Calculated properties

PBEsol predicts that SnGe3 (space group Pmm2, orthorhombic) has a density of states within about 0.2 eV of the Fermi level of 0.068 states/eV per atom.